{"formula": "RhSi", "sg": "P213", "case": "free-standing 1.08 nm thick (111) film, 16 atomic layers, unlike faces with the top one Rh-terminated and cut 0.81 Å above the next Si layer, 300 K, current along [10-1]", "xc": "DFT (r2SCAN)", "remark": "not checked against measurements", "ballistic conductance normalised to width [G₀/nm]": 2.92, "ballistic electrical conductance divided by cross-section area [×10¹⁵ S/m²]": 0.209, "ballistic conductance per unit area relative to bulk": 2.13, "σ/σ_bulk (same constant τ)": 0.999}
{"formula": "Ir", "sg": "Fm-3m", "case": "freestanding 4-nm-thick (111)-oriented thin film, 18 atomic layers thick, [1-21] transport direction, T = 300 K", "xc": "PBEsol + non-self-consistent spin-orbit coupling on rescaled r2SCAN geometries", "remark": "not checked against measurements; a lower magnetic state may have been missed", "ballistic conductance normalised to width [G₀/nm]": 83.7, "ballistic electrical conductance divided by cross-section area [×10¹⁵ S/m²]": 1.63, "ballistic conductance per unit area relative to bulk": 0.847, "σ/σ_bulk (same constant τ)": 0.724}
{"formula": "RuAl", "sg": "Pm-3m", "case": "free-standing 0.75 nm thick (100) film, 5 atomic layers, both faces Al-terminated, with 5.6 F atoms/nm² adsorbed in an ordered layer on the top face, 300 K, current along [010]", "xc": "RPBE on rescaled r2SCAN geometries", "remark": "not checked against measurements", "ballistic conductance per unit width at E − E_F = -0.2 eV [G₀/nm]": 8.56, "ballistic conductance per unit width at E − E_F = -0.1 eV [G₀/nm]": 7.45, "ballistic conductance per unit width at E − E_F = +0.1 eV [G₀/nm]": 5.10, "ballistic conductance per unit width at E − E_F = +0.2 eV [G₀/nm]": 5.23}
{"formula": "TiSi", "sg": "Pnma", "case": "freestanding 1.25-nm-thick (001)-oriented thin film, [100] transport at 300 K, slab of 20 atomic layers, each face cut at a mixed Si–Ti layer 1.13 Å above the next such layer", "xc": "DFT (r2SCAN)", "remark": "not checked against measurements", "ballistic conductance per unit width at E − E_F = -0.2 eV [G₀/nm]": 3.66, "ballistic conductance per unit width at E − E_F = -0.1 eV [G₀/nm]": 3.03, "ballistic conductance per unit width at E − E_F = +0.1 eV [G₀/nm]": 4.08, "ballistic conductance per unit width at E − E_F = +0.2 eV [G₀/nm]": 3.76}
{"formula": "Ru", "sg": "P6_3/mmc", "case": "freestanding 0.64-nm-thick (0001)-oriented thin film, thickness: 3 atomic layers, top-side adsorbate: ordered F at 7.9 atoms/nm², temperature: 300 K, transport direction: [1-100]", "xc": "DFT (r2SCAN)", "remark": "not checked against measurements", "ballistic conductance normalised to width [G₀/nm]": 11.9, "ballistic electrical conductance divided by cross-section area [×10¹⁵ S/m²]": 1.44, "ballistic conductance per unit area relative to bulk": 1.03, "σ/σ_bulk (same constant τ)": 0.902, "G_bal/G_bal,clean along the same crystal direction": 0.906}
{"formula": "Al", "sg": "Fm-3m", "case": "freestanding 1.38-nm-thick (111)-oriented thin film, 6 atomic layers thick, [1-21] transport direction, T = 300 K", "xc": "RPBE on rescaled r2SCAN geometries", "remark": "not checked against measurements", "ballistic conductance normalised to width [G₀/nm]": 25.1, "ballistic electrical conductance divided by cross-section area [×10¹⁵ S/m²]": 1.38, "ballistic conductance per unit area relative to bulk": 0.934, "σ/σ_bulk (same constant τ)": 0.778}
{"formula": "NiSi", "sg": "Pnma", "case": "free-standing 0.77 nm thick (100) film, 12 atomic layers, both faces Si-terminated and cut 0.87 Å above the next Ni layer, with 5.4 F atoms/nm² adsorbed in an ordered layer on the top face, 300 K, current along [010]", "xc": "DFT (r2SCAN)", "remark": "not checked against measurements", "ballistic conductance per unit width at E − E_F = -0.2 eV [G₀/nm]": 6.96, "ballistic conductance per unit width at E − E_F = -0.1 eV [G₀/nm]": 6.34, "ballistic conductance per unit width at E − E_F = +0.1 eV [G₀/nm]": 5.36, "ballistic conductance per unit width at E − E_F = +0.2 eV [G₀/nm]": 4.90}
{"formula": "IrAl", "sg": "Pm-3m", "case": "freestanding 0.43-nm-thick (111)-oriented thin film, 5 atomic layers thick, Al-terminated top and bottom, current in the [1-21] direction at 300 K", "xc": "RPBE on rescaled r2SCAN geometries", "remark": "not checked against measurements", "ballistic conductance normalised to width [G₀/nm]": 4.02, "ballistic electrical conductance divided by cross-section area [×10¹⁵ S/m²]": 0.713, "ballistic conductance per unit area relative to bulk": 2.18, "σ/σ_bulk (same constant τ)": 1.34}